Simulation summary

When TlCu3SeS (C2/m) is calculated with WC (remark: doubtful: it includes the strain energy of another functional's geometry), the E_mix (ref. TlCu3Se2 and TlCu3S2, both C2/m) is 6.083 meV/atom.